HSE06 on r2SCAN geometries predicts that an In atom (neighbours O at 2.10, 2.11, 2.15, 2.20 and 2.27 Å; nearest metal Zn at 3.03 Å; 4.53 Å from the defect) at an O vacancy (charge +1; the missing O was bonded to 2 Ga and 1 Zn; nearest metals Ga at 1.7 Å, Zn at 1.9 Å, In at 2.8 Å, Ga at 2.8 Å and In at 3.4 Å) in amorphous InGaZnO₄ (a-InGaZnO₄) (remark: not checked against measurements; a learned potential made the glass; this method's Ga and In couplings were 30 to 70% too small in two measured radicals; the isotropic part lacks core polarization; this form is never the stable one in HSE06) has an isotropic ¹¹⁵In hyperfine coupling of 109 MHz, a principal ¹¹⁵In hyperfine value (smallest in size) of 106 MHz, a principal ¹¹⁵In hyperfine value (middle in size) of 106 MHz and a principal ¹¹⁵In hyperfine value (largest in size) of 114 MHz.